Within DFT-r2SCAN, the point defect Vac_O^{0} (site 5 of 6) in ordered Al1.5Ga0.5O3 in #8 (40-atom supercell) is found to have a mean radial shift ⟨Δr⟩ of the defect's first neighbours (negative if inward) of -0.046 Å and a maximum atomic displacement in the host lattice of 0.195 Å.